Computed values

Q: What does r2SCAN+rVV10 give for the reaction Al-O + H2 → Al-H + H-O of one molecule with one Al-O bond in amorphous phase of Al3O3N (at one 1.74 Å bond picked for a low transition state, with the attacked Al bonded to 3 O and 1 N, and the leaving O to 3 Al at angles of 117° and 126° to the bond, with the molecule beside it, before it reacts) (remark: a learned potential made the glass)?
A: The Bader charge of the attacked Al is 2.47 e, the Bader charge of the leaving O is -1.66 e, the Bader charge of the molecule's attacking H is 0.03 e and the Bader charge of the transferred H is -0.06 e.